Q: What does PBEsol give for cubic TaTlBa2O6 (Fm-3m) (under uniaxial strain of +1.6% in the [001] direction, other dimensions fixed)?
A: The strain energy is 2.617 meV per atom and the uniaxial stress (tension positive) is 3.437 GPa.

Q: What does HSE06 give for SrCd3O4 (Pm-3m) (on the lattice of Cd3HgO4)?
A: The frequency of the lowest Γ-point optical mode (negative values denote imaginary frequencies) is 102.3 cm⁻¹.

Q: What does r2SCAN+D4 give for InGa4PAs4 (R3m)?
A: The calculated min. direct gap is 0.609 eV.

Q: What does OFR2 give for rhombohedral Sb4Te3 (R-3m) (at 1.5 GPa)?
A: The calculated band gap is 0.00 eV.

Task: estimate the MACE-MPA-0 (machine-learned potential) result for IrIn2 (C2/m) (+4.5% biaxial strain in the (001) plane, other dimensions held) (remark: without LO-TO splitting).
Answer: highest optical phonon frequency at Γ 136 cm⁻¹

Q: What does AM05 give for tetragonal GaNb2Ti (P4/mmm) (remark: doubtful)?
A: The average Fermi velocity is 2.791 10⁵ m/s.

Q: What does PBEsol give for trigonal ordered BeCd0.5Zn0.5Se2 (P3m1) (remark: without LO-TO splitting)?
A: The highest optical phonon frequency at Γ is 536 cm⁻¹.

Q: What does vdW-DF2 give for tetragonal ordered Cs0.25K0.25Rb0.5MgP (I4mm) (remark: doubtful)?
A: The hole effective mass (harmonic mean over directions) is 0.820 m0.